Calculated properties

Al_Ga near the a-Al2O3/a-InGa3Zn2O8 interface (z = 0.3 Å into amorphous InGa3Zn2O8, with z = 0 at interface 1) was studied in hybrid DFT (HSE06) (remark: one site in one model; shallow levels aren't counted), where its equilibrium charge state over the entire bandgap of amorphous InGa3Zn2O8 equals 0.00 e.
Within DFT (r2SCAN), oxygen vacancy with incorporated fluorine near the interface between amorphous HfO2 and the amorphous InGa3Zn2O8 beneath it (z = 1.4 Å into amorphous InGa3Zn2O8, with z = 0 at interface 1) (remark: one site in one model; shallow levels aren't counted; includes a wider rearrangement of the stack) is found to have an equilibrium charge state over the entire bandgap of amorphous InGa3Zn2O8 of 1 e.